Computed values

Calculations on K on the Ba site in As2BaO6 (C2/c, #15) with r2SCAN with HSE06 band edges (remark: further charges may be stable) yield an emission FWHM at 300 K for electron capture in charge state 0 of 0.78 eV. With r2SCAN with HSE06 band edges, we obtain for Er on the Zr site in Cs2ZrF6 (caesium hexafluorozirconate) (P-3m1, #164) (remark: further charges may be stable) an emission FWHM at 300 K for electron capture in charge state 0 of 0.99 eV. Calculations on the Ti vacancy in Li3S4TiTl (P-43m, #215) with r2SCAN+rVV10 with HSE06 band edges (remark: further charges may be stable) yield an emission FWHM at 300 K for electron capture in charge state +1 of 0.49 eV. Calculations on a N antisite on the O site in Al3NO3 (R-3m, #166) with r2SCAN with HSE06 band edges yield an emission FWHM at 300 K for electron capture in charge state 0 of 0.69 eV.